According to transition-state theory on ωB97M-V//r2SCAN+rVV10, the reaction RuCp2 → Ru(C5H5)* + C5H5* (opening one of the surface's Si-O bonds; RuCp2 = bis(cyclopentadienyl)ruthenium) on a-SiO2 with a Si-CH3 coverage of 4.1 nm⁻² (A = 1.45 nm², P = 10 Pa) (remark: r2SCAN+rVV10 missed its lab check on sticking probabilities; may include the release of crowding strain; one patch of a glass that a learned potential made; the saddle may be that of another motion; the slab may have a lower form) has an Arrhenius activation energy for reaction from the adsorbed state (250 °C) of 4.62 eV, a log10 k_fwd (k_fwd in s⁻¹, adsorbed reactant) at 250 °C of -32.1, a log10 of the reverse rate constant in s⁻¹ at 250 °C of 10.1 and a log10 of the site-normalized forward reaction rate in s⁻¹ at 250 °C, treating the reaction as irreversible of -39.3.

At the rev-vdW-DF2//r2SCAN+rVV10 level, the reaction [C8H17S]* + Hf(NMe2)4 → NMe2* + [C8H17S]Hf(NMe2)3 (Hf(NMe2)4 = tetrakis(dimethylamido)hafnium) at a full inhibitor layer of 1-octanethiol (bound by OctSH → C8H17S* + ½ H2; 5.7 per nm²) on clean (0001) surface of ruthenium (A = 1.57 nm² per cell) (remark: not checked against measurements; an inhibitor lifts off the surface, over an unknown barrier; from a constrained structure, not a true saddle) shows a transition-state energy relative to the separated reactants of 8.46 eV and an activation energy from the adsorbed state of 8.90 eV.

At the transition-state theory on r2SCAN+rVV10 level, the reaction [C2H3O2]* + RuCpEt(CO)2 → [C2H3O2]Ru(C5H5)Et(CO)* + CO (RuCpEt(CO)2 = dicarbonyl(cyclopentadienyl)(ethyl)ruthenium) at a full inhibitor layer of acetic acid (bound by AcOH → C2H3O2* + ½ H2; 5.6 per nm²) on TiN (100), bare (A = 1.78 nm², P = 10 Pa) (remark: not checked against measurements; from a constrained structure, not a true saddle; with estimated vibrations) shows a log10 of the prefactor of the reaction from the adsorbed state in s⁻¹ at 250 °C of 12.0 and a log10 k_fwd (k_fwd in s⁻¹, adsorbed reactant) at 250 °C of -36.9.

According to transition-state theory on optB88-vdW//r2SCAN+rVV10, Mo(CO)6 adsorbed on a full inhibitor layer of octylphosphonic acid (bound by OctPO3H2 → PC8H18O3* + ½ H2; 5.9 per nm²), less one molecule per cell, on bare Mo(110) (1.54 nm² cell) (remark: not checked against measurements; the reference layer relaxed to a lower form; with estimated vibrations) has a kB T² d ln k_des/dT for molecular desorption at 250 °C of 0.66 eV, a log10 k_des (k_des in s⁻¹) for desorption of the intact molecule at 150 °C of 8.5, a log10 k_des (k_des in s⁻¹) for desorption of the intact molecule at 250 °C of 10.0 and a log10 k_des (k_des in s⁻¹) for desorption of the intact molecule at 350 °C of 11.0.

At the transition-state theory on rev-vdW-DF2//r2SCAN+rVV10 level, H2 adsorbed on a full inhibitor layer of (dimethylamino)trimethylsilane (bound by SiMe3(NMe2) → SiC5H14N* + ½ H2; 2.0 per nm²) on clean (110) surface of tungsten (A = 1.48 nm² per cell) (remark: r2SCAN+rVV10 missed its lab check on layers' densities and losses) shows a log10 k_des (k_des in s⁻¹) for desorption of the intact molecule at 150 °C of 12.1, a log10 k_des (k_des in s⁻¹) for desorption of the intact molecule at 250 °C of 12.0, a log10 k_des (k_des in s⁻¹) for desorption of the intact molecule at 350 °C of 12.0 and a log10 k_des (k_des in s⁻¹) for desorption of the intact molecule at 450 °C of 11.9.

According to optB88-vdW//r2SCAN+rVV10, the reaction MoCl5 → MoCl4* + Cl* at a full inhibitor layer of aniline (bound by aniline → C6H6N* + H*; 3.6 per nm²) on bare Si-Co-Si-terminated CoSi2(111) surface (A = 1.10 nm² per cell) (remark: not checked against measurements; an unconfirmed saddle) has a transition-state energy relative to the separated reactants of -0.59 eV and an ETS(inhibited) − ETS(uninhibited), each at its best site of 1.70 eV.

At the transition-state theory on rev-vdW-DF2//r2SCAN+rVV10 level, HfCl4 adsorbed on a full inhibitor layer of butylphosphonic acid (bound by BuPO3H2 → PC4H10O3* + ½ H2; 4.8 per nm²), less one molecule per cell, on bare Pt(111) (1.67 nm² cell, gas at 10 Pa) (remark: not checked against measurements; the reference layer relaxed to a lower form; with estimated vibrations) shows a log10(θ) at adsorption-desorption equilibrium for the intact molecule, 250 °C, reactions ignored of 0.0.

According to transition-state theory on rev-vdW-DF2//r2SCAN+rVV10, the reaction O-H* + MoO2Cl2 → O-MoO2Cl* + HCl at a full inhibitor layer of aniline (bound by aniline + NH2* → C6H6N* + NH3; 3.8 per nm²), less one molecule per cell, on aminated m-HfO2(001) with 3.8 bridging NH2/nm² and 3.8 bridging OH/nm² (A = 1.06 nm², P = 10 Pa) (remark: not checked against measurements; from a constrained structure, not a true saddle; the slab has a lower form; the true top may be higher; with estimated vibrations) has a log10 k_fwd (k_fwd in s⁻¹, adsorbed reactant) at 400 °C of 4.1.